1. Li3As (Fm-3m): evGW0 theoretical bandgap energy 2.27 eV
2. lithium magnesium selenide Li4MgSe3 (#44): DFT-HSE06 theoretical bandgap energy 3.99 eV
3. Eu2SiN3H (Immm): DFT-HSE06 theoretical bandgap energy 1.44 eV
4. barium cadmium oxide Ba2CdO3 (#62): DFT-r2SCAN theoretical bandgap energy 2.60 eV